First-principles data

Compound & Symmetry & System & experiment & Method & Remark & Result \\
\hline
In2GaP3 & R3 & neutral Ga vacancy (site 1 of 2), 24-atom cell & - & HSE06 & doubtful: the moment doesn't fit the electron count, so bands are partly filled on this k-mesh & computed largest energy gap near the Fermi level 0.723 eV; computed gap between the highest occupied and lowest unoccupied levels 0.000 eV; net spin magnetisation per cell 2 Bohr magnetons; highest spin magnetic moment among all atomic sites 0.301 Bohr magnetons \\
intermetallic MgCd$_3$Ta$_2$Pd$_{18}$ & #107 & - & - & PBEsol & - & ΔH$_f$ -0.4 eV per atom \\
NiGeO$_3$(0001) & #148 & 9.1 Å film & - & N12 & - & magnetic moment per atom 0.4 Bohr magnetons per atom \\
Mg2Pb4S3Se3 & P1 & As substituting for S (site 2 of 3), 1 in 6 & - & HSE06 & doubtful: it includes the strain energy of another functional's geometry & ΔE$_{sub}$ 1.8 eV \\
intermetallic Mg$_3$YCu$_3$ & - & (0001)-cut slab, about 9 Å thick (on the ordered crystal's own axes) & - & HSE06 & - & density of electronic states g(E) within roughly 0.2 eV on either side of the Fermi level 0.477 states/eV per atom \\
ZnVO3 & Cmcm & (010) surface, 10.2 Å film & - & HSEsol & - & valence band maximum below the vacuum level 7.0 eV \\
intermetallic AgCuAu$_2$Sn$_2$ & #67 & - & - & r2SCAN+SOC & doubtful: it includes the strain energy of another functional's geometry & ΔH$_f$ 0.0 eV per atom \\
gallium arsenide GaAs & #136 & (100) face, 17.3 Å film & GaAs (phase not stated): band gap 1.42 eV (approximate, undoped) & HSEsol & - & computed bandgap energy 1.6 eV \\